[r²SCAN] SZn (P63mc), hexagonal wurtzite, shear plane (0001), shear direction [1-100], cell otherwise free to deform: min. Zn-S distance at max. stress (neighbors defined at zero strain) = 2.3 Å, d_max(Zn–S) at peak stress over pairs that are neighbors at zero strain = 2.49 Å